First-principles data

gaseous trimethylarsine (AsMe3), As atom (bonded to 3 C), isolated molecule by r²SCAN ΔSCF on r²SCAN+rVV10 geometries (remark: its lab check passed, but lacked some of these elements; its calibration, in a metal, may not carry over) -> As 3d5/2 core ionization energy (vacuum-level reference, calibrated using one measured peak) 47.71 eV
TiF₄ on unpassivated, bare Cu(111), coverage 1.14 per nm², intact by vdW-DF2 (remark: the same calculation in r2SCAN+rVV10 missed its lab check) -> adsorbate binding energy Eb (more negative = stronger binding) -0.24 eV
[SiO(H₂SiO₄)(H₃SiO₄)(OH)]2− in water, tetrahedral, singlet, ligand bound by 2 O, protonated at O ×5; ligand, in any protonation state: silicate by ωB97M-V/SMD//B3LYP-D4 with no outer waters -> IAO net charge q(Si) 1.86 e, partial charge of the coordinated H₂SiO₄ group in the intrinsic atomic orbital basis -1.35 e, partial charge of the coordinated H₃SiO₄ group in the intrinsic atomic orbital basis -0.82 e, IAO charge q(O) of the oxo group -1.18 e, partial charge on the hydroxide ligand from intrinsic atomic orbital analysis -0.52 e, IAO charge on the most positive H 0.418 e
amorphous Si3N4 with 4.3 NH2 and 4.3 NH per nm², etch step (*N)Si(OH)3 + H2O(g) → *NH + Si(OH)4(g) (H2O breaking the last Si-N back bond; once the site has reacted with 2 H2O), at the Si that starts bonded to O at 1.62, O at 1.64, O at 1.64 and N at 1.75 Å, whose 1.75 Å bond breaks, 1.16 nm² cell by r²SCAN+rVV10 (remark: its edge-sharing tetrahedra may be unusually reactive; one patch of a glass that a learned potential made; one site of one small amorphous model; the surface is metastable, as it has a lower form) -> ZPE(separated products) − ZPE(separated reactants) 0.02 eV
freestanding Hf₀.₅Zr₀.₅O₂ membrane with (110) faces and 8 cation layers, derived from the monoclinic P21/c polymorph, Hf and Zr in alternate planes, at -3% biaxial strain, bare by r²SCAN+rVV10 (remark: not checked against measurements; the k-mesh can miss a band edge) -> IP (surface with the higher vacuum level) 5.85 eV, ionization energy of the surface with the lower vacuum level 5.79 eV, EA (higher-vacuum-level surface) 1.84 eV, electron affinity χ at the face with the lower vacuum level 1.78 eV, calculated band-gap energy (counting any surface states) 4.01 eV
dissociation of adsorbed CH₂C into CHC* and H* on Si-terminated Mo₅Si₃(110) by harmonic transition-state theory on rev-vdW-DF2 (remark: this method missed its lab check on barriers; the barrier may be too low, as DFT didn't follow the whole path) -> base-10 logarithm of the forward reaction rate constant in s⁻¹ at 200 °C 3.2, base-10 logarithm of the forward reaction rate constant in s⁻¹ at 300 °C 5.0, base-10 logarithm of the forward reaction rate constant in s⁻¹ at 400 °C 6.2, log10 kb (s⁻¹ per site, unit coverages) at 300 °C 5.8
bare tetragonal SrTiO3(001), TiO2-ended, etch step CF4(g) → CF2 (on 1 O) + 2 F (each on 1 Ti) (CF4 breaking its C-F bond), 1.21 nm² cell by transition-state theory on ωB97M-V//r²SCAN+rVV10 (remark: not checked against measurements) -> base-10 logarithm of the forward rate per unoccupied site in s⁻¹, from the gas at 1 Torr, 25 °C -31.2, base-10 logarithm of the forward rate per unoccupied site in s⁻¹, from the gas at 1 Torr, 250 °C -17.1, base-10 logarithm of the forward rate per unoccupied site in s⁻¹, from the gas at 1 Torr, 600 °C -9.3, log10 of the first-order rate constant in s⁻¹ for reaction of the adsorbed reactant at 25 °C -25.8, log10 of the first-order rate constant in s⁻¹ for reaction of the adsorbed reactant at 250 °C -9.7, log10 of the first-order rate constant in s⁻¹ for reaction of the adsorbed reactant at 600 °C -1.1
SiH₄ on the Si/Ti-terminated (0001) surface of Ti₅Si₃ by detailed balance with unit sticking on RPBE//rev-vdW-DF2 (remark: the same calculation in rev-vdW-DF2 missed its lab check on binding energies; its magnetic state may differ from rev-vdW-DF2's; the program warned about an electronic state) -> log₁₀ of the desorption rate coefficient in s⁻¹ at 200 °C -0.9, log₁₀ of the desorption rate coefficient in s⁻¹ at 300 °C 2.1, log₁₀ of the desorption rate coefficient in s⁻¹ at 400 °C 4.2
the gas-phase reaction YCp2(iBu) → YCp2 + iBu by a collision-limit estimate on ωB97M-V//PBE0-D3(BJ) (remark: not checked against measurements) -> maximum possible log10 k∞ at 200 °C, k∞ in s⁻¹ -11.5, maximum possible log10 k∞ at 300 °C, k∞ in s⁻¹ -5.8, maximum possible log10 k∞ at 400 °C, k∞ in s⁻¹ -1.8
Si dangling bond back-bonded to two O atoms and one Si atom near the SiO₂/Si₀.₇₅Ge₀.₂₅(110) interface (Si₀.₇₅Ge₀.₂₅ strained to Si), 1.4 Å into the amorphous SiO2 from interface 1 by HISS (remark: one site in one model; the same calculation in HSE06 missed its lab check) -> thermodynamic charge transition level ε(+1/0) referenced to the Si₀.₇₅Ge₀.₂₅ valence band maximum 0.49 eV
Al(111) with its terrace covered by 0.9 Cl per nm², etch step *AlCl + *Cl → AlCl2(g) (the Al is an adatom, and takes Cl from the terrace), 1.10 nm² cell by transition-state theory on RPBE//r²SCAN+rVV10 (remark: not checked against measurements; the products lie above the transition state; the saddle may be that of another motion) -> log10[k(25 °C)/s⁻¹] for crossing the barrier 11.3, log10[k(250 °C)/s⁻¹] for crossing the barrier 11.8, log10[k(600 °C)/s⁻¹] for crossing the barrier 12.0
amorphous In-Zn oxide (In:Zn = 1:3), O atom (bonded to 4 Zn at 1.90 to 2.12 Å), defect-free, quenched sample 3 by r²SCAN with semicore states (remark: such values missed their lab check; a learned potential made the glass) -> ¹⁷O C_Q -2.16 MHz
anatase TiO₂ co-doped with 1 La on Ti and 1 Cl on O sites per 8 formula units, lowest arrangement found, stress-free, space group Cm, the ideal anatase cell's axes a ≤ b, single domain at 0 K and fixed strain by DFT (LDA) (remark: the same calculation in r2SCAN+rVV10 missed its lab check; the anatase cell is partly reconstructed; a very soft mode makes the permittivity uncertain along one axis; its symmetry isn't settled) -> avg. static dielectric constant κ 29.1, static relative permittivity along the a axis 40.2, static dielectric constant along b 24.0, static εr along c 23.3
intermediate of the Y(OH)₂(H₂O)-OY(OH)₂(H₂O) + F⁻ reaction (Y–O cleavage, aqueous, Y₂O₃ cluster model), 3 further explicit waters, etchant at 1 mol/L, a path on which the metal first binds the new group; at this point: with the bond whole and a new group other than water on the metal by B3LYP-D4/C-PCM -> length of the Y–O bond to the leaving group 2.319 angstrom, new-bond length d(Y–F) 2.138 angstrom, ∠(new ligand–central atom–leaving group) 93 degrees
hydroxylated cubic bixbyite In₂O₃(111) with 3.4 bridging OH groups per nm², reaction O-H* + Hf(NMe2)4 → O-Hf(NMe2)3* + HNMe2 (first ligand exchange), 1.78 nm² cell by transition-state theory on r²SCAN+rVV10 (remark: this method missed its lab check on barriers; a barrierless path may exist; a lower path may exist; the products lie above the transition state) -> log₁₀ of the first-order rate constant for reaction from the adsorbed state, in s⁻¹, at 100 °C 11.9, log₁₀ of the first-order rate constant for reaction from the adsorbed state, in s⁻¹, at 200 °C 12.1
gaseous GaMe2(OEt), name: ethoxodimethylgallium by B2GP-PLYP-D3(BJ)//ωB97X-D3(BJ) (remark: not checked against measurements; the ion is at best metastable) -> EA (adiabatic) -0.02 eV, vertical detachment energy of the anion 0.91 eV
free pair of neutral krypton and cadmium atoms, lowest electronic state found, spin-unrestricted by scalar-relativistic PBE0 (remark: unlike r2SCAN's) -> twice the total spin projection (2S_z) at 0.45 Å 2, twice the total spin projection (2S_z) at 0.6 Å 0.00, twice the total spin projection (2S_z) at 0.7 Å 0.00
SiMe4 adsorbed on bare α-quartz SiO2(0001), closed by siloxane bridges, coverage 0.70 per nm², intact by HSE06-D3//r²SCAN+rVV10 (remark: not checked against measurements) -> adsorbate binding energy Eb (more negative = stronger binding) -0.40 eV
ethanoic acid adsorbed on the clean (110) face of InP, coverage 0.68 per nm², intact by RPBE-D3//r²SCAN+rVV10 (remark: the same calculation in r2SCAN+rVV10 missed its lab check) -> adsorbate binding energy Eb (more negative = stronger binding) -0.79 eV
rutile SnO₂ (P4₂/mnm, no. 136), sodium dopant on a tin site by r²SCAN with HSE06 band edges (remark: the host's gap may be too narrow; the carriers probably lie mostly on the host's atoms) -> charge-state transition level (0/-1) referenced to the VBM 1.01 eV, charge-state transition level (0/-1) under the CBM 1.84 eV
stack of α-In2Se3 (fourfold side down), α-In2Se3 (fourfold side up) and α-In2Se3 (fourfold side down) (bottom to top) in AbBcA BaCcB CaAbC stacking, sites lettered from the bottom, anions in capitals by HSE06-D3(BJ) on r²SCAN+rVV10 geometries (remark: not checked against measurements) -> electrostatic potential difference (vacuum above minus vacuum below) -1383.8 mV, 2D sheet polarization normal to the plane (positive toward the top) -12.252 pC/m
N monomer on bare TiN(100) by transition-state theory on r²SCAN+rVV10 (remark: this method missed its lab check on barriers; the program warned about an electronic state; the prefactor is assumed, and may be tenfold off) -> single-path hopping rate in the most favorable direction at 25 °C 37 s⁻¹, single-path hopping rate in the most favorable direction at 100 °C 8400 s⁻¹, single-path hopping rate in the most favorable direction at 250 °C 4.4e+06 s⁻¹, single-path hopping rate in the most favorable direction at 400 °C 1.5e+08 s⁻¹
amorphous Si2N2O with 1.7 NH2, 3.4 OH and 3.4 NH per nm², reaction O-H* + BCl3 → O-BCl2* + HCl, 1.18 nm² cell, gas at 10 Pa by transition-state theory on ωB97M-V//r²SCAN+rVV10 (remark: r2SCAN+rVV10 missed its lab check on sticking probabilities; a lower path may exist; a proton moves first, over the path's highest saddle; includes a surface proton's move; its edge-sharing tetrahedra may be unusually reactive; one patch of a glass that a learned potential made; the adsorbed by-product has given its proton to another atom; the slab has a lower form) -> log10 of the net turnover frequency in s⁻¹ at 150 °C, neglecting competing reactions 4.4, log10 of the net turnover frequency in s⁻¹ at 250 °C, neglecting competing reactions 4.3, log10 of the net turnover frequency in s⁻¹ at 350 °C, neglecting competing reactions 4.3, log10 of the net turnover frequency in s⁻¹ at 450 °C, neglecting competing reactions 4.2
precursor complex in the gas-phase ligand metathesis of RuF₅ with Al(CH₃)₃ giving Ru(CH₃)F₄ and Al(CH₃)₂F, quartet by PW6B95-D3(BJ)//ωB97X-D3(BJ) (remark: not checked against measurements) -> enthalpy minus the summed enthalpies of the isolated reactants, all at 298 K -174.1 kJ/mol